Calculations on MgPb2Sn2Te5 (Imm2) with TM (remark: doubtful: the gap is so narrow that the bands may be inverted) yield a hole conductivity effective mass (directional harmonic mean) of 0.197 m_e.